Simulation summary

With PBE, we obtain for Hf2ReRu3Si2 [Pn-3m] a net magnetic moment of 0.00 μB per atom.

With PBE, we obtain for Hf5Sn2S12 [P2/m] a net magnetic moment of 0.00 μB per atom.

Calculations on hexagonal Li12Ba4La [P-6m2] with r2SCAN yield a net magnetic moment of 0.00 μB per atom.

Calculations on trigonal FeZrCl6 [P312] with r²SCAN+U (remark: the magnetic order is undecided) yield a net magnetic moment of 0.50 μB per atom.

Calculations on SiH2 [Cmcm] with PBE yield a net magnetic moment of 0.00 μB per atom.

With r²SCAN+U, we obtain for tetragonal YCoI4F [P-42c] (remark: the magnetic order is undecided) a net magnetic moment of 0.00 μB per atom.

With r²SCAN0, we obtain for tetragonal strontium hexafluorosilicate [I4/m] a net magnetic moment of 0.00 μB per atom.

Calculations on triclinic Co3Sb2O6 [P-1] with r²SCAN+U (remark: the magnetic order is undecided) yield a net magnetic moment of 0.27 μB per atom.

With r²SCAN+rVV10, we obtain for NiSiSe [Pca21] a net magnetic moment of 0.00 μB per atom.

With PBE, we obtain for rhombohedral CaSnF6 [R-3] a net magnetic moment of 0.00 μB per atom.

Calculations on trigonal Nb3Cu2As4 [P-3m1] with r2SCAN yield a net magnetic moment of 0.00 μB per atom.

With r²SCANh, we obtain for defect chalcopyrite ZnGa2Se4 [I-4] a net magnetic moment of 0.00 μB per atom.

Calculations on trigonal K3Au(CN)2 [P-3m1] with r2SCAN yield a net magnetic moment of 0.00 μB per atom.

With r2SCAN, we obtain for orthorhombic Eu2Ir2Sn [Cmmm] a net magnetic moment of 0.00 μB per atom.

Calculations on monoclinic bismuth tantalate [P2/c] with r2SCAN yield a net magnetic moment of 0.00 μB per atom.

With r2SCAN, we obtain for tetragonal Cs4CoS4 [P-42_1c] a net magnetic moment of 0.00 μB per atom.